Computed values

DFT (r2SCAN) gives SrGa4O7 [C2/c] a lowest optical phonon at the zone centre (negative if imaginary) of 74.48 cm⁻¹.
DFT-PBEsol predicts that In$_4$NP$_2$As [No. 25] has a volume of 23 Å³/atom.
DFT-PBEsol gives VInF3 [Pm-3m] (-1% biaxial strain in the (111) plane) a volume of 14 Å³/atom.
MACE-MPA-0 (machine-learned potential) predicts that TaNb$_2$Sb$_3$ [No. 44] (at 6 gigapascals) has a volume of 21 Å³/atom.
r²SCAN+SOC gives Ta$_3$AsP$_2$ [No. 43] a volume of 16 Å³/atom.
PBEsol+SOC gives WO$_3$ (tungsten(VI) oxide) [No. 221] (ε$_{biax}$ = +1.2% in the (111) plane) a lowest optical phonon at the zone centre (negative if imaginary) of -297.6 cm⁻¹.
DFT-PBEsol predicts that Li6SbAs [P4/nmm] (2 + 2 superlattice) (remark: doubtful) has a mean electronic relative permittivity of 9.513 and a long-wavelength refractive index (mean over directions) of 3.084.
hybrid DFT (HSE06) predicts that CaLaInSn [No. 216] has a calculated band gap of 0.0 eV.
LAK predicts that VSiGe [P3212] has a volume of 14 Å³/atom.
hybrid DFT (HSE06) gives TiSi2-type titanium digermanide ((100) in-plane biaxial strain of +2%, no out-of-plane cell relaxation) a calculated band gap of 0.0 eV. Experiment gives unstrained TiGe2 (Fddd) a band gap of 0 eV (metallic, no gap).
DFT (r2SCAN) gives PbWO$_4$ (PWO) [No. 88] (lattice fixed to that of CaWO$_4$) a lowest optical phonon at the zone centre (negative if imaginary) of 29.81 cm⁻¹.
PET-OMat-S (machine-learned potential) gives NaGaAs [C2/m] (remark: without LO-TO splitting) a highest zone-center phonon frequency of 238 cm-1.